DFT results

1. TiZnCdSe$_{4}$ [I$\bar{4}$], +3% (001) biaxial strain: DFT-PBEsol hole mass (harmonic mean over directions) 1.200 m_e, energy relative to the unstrained cell 6.564 meV/atom, mean in-plane stress, positive in tension 1.440 GPa
2. Ti$_{2}$PbBaO$_{6}$ [Pmm2], shear strain of +1.5% between the [001] and [010] directions: DFT-PBEsol (remark: doubtful) hole mass (harmonic mean over directions) 0.884 m_e
3. Ti$_{2}$SrBaO$_{6}$ [I4mm]: DFT-PBEsol (remark: doubtful) hole mass (harmonic mean over directions) 1.159 m_e
4. GeSi$_{2}$O$_{6}$ [C2], uniaxial strain ε = +2.4% along [001]: DFT-PBEsol (remark: doubtful) hole mass (harmonic mean over directions) 3.884 m_e
5. Ge$_{2}$PBr, nanosheet: PBE+D2 (remark: doubtful) hole mass (harmonic mean over directions) 0.424 m_e
6. S [P3121]: r2SCAN+D3(BJ) hole mass (harmonic mean over directions) 0.844 m_e
7. ZnSiO$_{3}$ [Cm]: DFT-PBEsol (remark: doubtful) hole mass (harmonic mean over directions) 1.438 m_e
8. Ga$_{2}$InP$_{3}$ [R3]: TASK hole mass (harmonic mean over directions) 0.289 m_e
9. GaScO$_{3}$ [R32]: DFT (r2SCAN) (remark: doubtful) hole mass (harmonic mean over directions) 1.386 m_e
10. Sr2GaTaO6 [I4/m], -1% biaxial strain in the (001) plane: DFT-PBE (remark: doubtful) hole mass (harmonic mean over directions) 1.604 m_e
11. Ruddlesden-Popper SnSr$_{2}$O$_{4}$ [I4/mmm]: vdW-DF-cx hole mass (harmonic mean over directions) 1.323 m_e
12. TaNbO5 [Pmc21], -1.5% uniaxial strain along [100]: DFT-PBEsol hole mass (harmonic mean over directions) 1.696 m_e, energy relative to the unstrained cell 3.095 meV/atom, uniaxial stress, positive in tension -4.900 GPa
13. rhombohedral NbKO$_{3}$ [R3m], uniaxial strain ε = +1% along [11$\bar{2}$0]: DFT-PBE (remark: doubtful) hole mass (harmonic mean over directions) 1.644 m_e
14. Al$_{5}$P$_{2}$As$_{3}$ [Imm2], keeping the Ga$_{5}$P$_{2}$As$_{3}$ lattice: r2SCAN+D3(BJ) hole mass (harmonic mean over directions) 0.356 m_e
15. GeSi$_{4}$C$_{5}$ [I$\bar{4}$m2], uniaxial strain ε = -1.2% along [110]: DFT-PBEsol hole mass (harmonic mean over directions) 0.463 m_e, energy relative to the unstrained cell 1.461 meV/atom, uniaxial stress, positive in tension -3.634 GPa
16. Bi$_{4}$Pb$_{7}$Se$_{13}$ [C2/m], uniaxial strain ε = -1% along [100]: DFT-PBEsol hole mass (harmonic mean over directions) 0.903 m_e, energy relative to the unstrained cell 0.366 meV/atom, uniaxial stress, positive in tension -0.404 GPa